First-principles data

Within r²SCAN, a substitutional antimony impurity at the yttrium site in cubic yttrium(III) oxide (charge -2, on the Y site with 6 O at 2.25 to 2.33 Å, atom: O with 3 Y at 2.12 to 2.22 Å, 3.4 Å from the defect) is found to have a Bader charge of O (ground state) of -1.42 e and a change in the Bader charge of O (from the perfect crystal) of 0.05 e.

A surface O atom (bonded to 3 In, and to Hf of the adsorbate; 0.6 Å below the adsorbate-free surface's top heavy atom) beside the adsorbed product of the step O-H* + Hf(NEtMe)4 → O-Hf(NEtMe)3* + HNEtMe on hydroxyl-terminated bixbyite In2O3(111) with 3.4 bridging OH groups per square nanometer (adsorption density 0.56 nm⁻²) was studied in r²SCAN on r²SCAN+rVV10 geometries (remark: the product may have lower forms), where its Bader charge of O (ground state) equals -1.32 e and its Bader charge of O (with the core hole, counting its charge) equals -0.83 e.

An O atom (bonded to C, and to Al of the surface; accepting an H bond from O) of intact adsorbed acetylacetone (enol) on clean α-Al2O3(0001) slab (adsorption density 0.73 nm⁻²) was studied in r²SCAN on r²SCAN+rVV10 geometries (remark: at best metastable, as a reacted form is lower; less sure, as electrons probably drifted into a level that the hole pulls down), where its Bader charge of O (with the core hole, counting its charge) equals -0.78 e and its adsorbate's gain of Bader electrons with the core hole (which overstates the charge transfer) equals 0.23.

Within r²SCAN on r²SCAN+rVV10 geometries, an O atom (in MoO2; bonded to Mo, and to 3 Mo of the surface) of the adsorbed product of the step MoO2Cl* → MoO2* + Cl* (earlier: MoO2Cl2 dissociates at its bond to Cl) on clean (110) surface of molybdenum (adsorption density 0.89 nm⁻²) (remark: the product may have lower forms) is found to have a Bader charge of O (ground state) of -1.16 e, a Bader charge of O (with the core hole, counting its charge) of -0.79 e and an adsorbate's gain of Bader electrons with the core hole (which overstates the charge transfer) of 0.74.

A surface O atom (bonded to Hf, and to Hf of the adsorbate; level with the adsorbate-free surface's top heavy atom) beside the adsorbed product of the step (O)2Hf(C5H5)(NMe2)* + H2O → (O)2Hf(C5H5)(OH)* + HNMe2 (earlier: HfCp(NMe2)3 binds at O-H and loses NMe2 as HNMe2, then the grafted group loses NMe2 as HNMe2 to another O-H) on hydroxylated monoclinic HfO2(-111), with 2.3 terminal OH and 2.3 bridging OH per nm² (coverage 0.76 per nm²) was studied in r²SCAN on r²SCAN+rVV10 geometries (remark: the product may have lower forms), where its Bader charge of O (ground state) equals -1.22 e and its Bader charge of O (with the core hole, counting its charge) equals -0.74 e.

Within r²SCAN on r²SCAN+rVV10 geometries, an O atom (in C5MoO5; bonded to C; O-C 1.14 Å) of reacted Mo(CO)6 (split into C5MoO5 (on Si) and CO (on Si)) on clean Si(100)-p(2×2) with buckled dimers (adsorption density 0.85 nm⁻²) (remark: other products may be lower; less sure, as electrons probably drifted into a level that the hole pulls down) is found to have a Bader charge of O (with the core hole, counting its charge) of -0.69 e and an adsorbate's gain of Bader electrons with the core hole (which overstates the charge transfer) of 0.41.

Within r²SCAN, As on Si's site next to interstitial H in α-quartz SiO2 (space group P3221) (charge 0) is found to have a Bader charge of O (mean over 2 atoms 4.3 Å from the defect's centre) of -1.62 e and a Bader charge of O (one atom 4.4 Å from the defect's centre) of -1.62 e.

Within r²SCAN on r²SCAN+rVV10 geometries, an O atom (bonded to O, and to O of the surface) of intact adsorbed O3 on am-InGaZnO4 with a surface OH concentration of 6.9 per nm² (adsorption density 0.86 nm⁻²) (remark: one small patch, and a learned potential made the glass; the surface is metastable, as it has a lower form; a bond of the surface opens) is found to have a Bader charge of O (ground state) of -0.05 e.

The silicon-vacancy pair (Si_Zr–v_O) in monoclinic zirconium oxide (charge +2, on the O site with 4 Zr at 2.15 to 2.27 Å and the O site with 3 Zr at 2.05 to 2.16 Å, atom: O with 1 Si at 1.70 Å and 2 Zr at 2.17 to 2.69 Å, part of the defect) was studied in r²SCAN, where its Bader charge of O (ground state) equals -1.53 e.

A substitutional silicon impurity at the germanium site in α-quartz germanium oxide (space group P3_121, #152) (charge 0, atom: O with 1 Si at 1.63 Å and 1 Ge at 1.74 Å, 1.6 Å from the defect) was studied in r²SCAN, where its Bader charge of O (ground state) equals -1.45 e and its change in the Bader charge of O (from the perfect crystal) equals -0.19 e.

Within r²SCAN, the oxygen-silicon pair (O_N–Si_Al) in aluminum nitride (charge 0, atom: O with 3 Al at 1.77 to 1.81 Å, part of the defect) is found to have a Bader charge of O (ground state) of -1.73 e.

A surface O atom (bonded to H and 3 Mg, and to Hf of the adsorbate; donating an H bond to Cl; 0.2 Å above the adsorbate-free surface's top heavy atom; one of 3 alike) beside intact adsorbed HfCl4 on MgO(111) (hydroxylated, bridging OH: 13.1 nm⁻²) (adsorption density 1.09 nm⁻²) was studied in r²SCAN on r²SCAN+rVV10 geometries, where its Bader charge of O (ground state) equals -1.43 e, its Bader charge of O (with the core hole, counting its charge) equals -1.11 e and its range of the initial-state O 1s shifts over the like atoms (highest less lowest) equals 0.08 eV.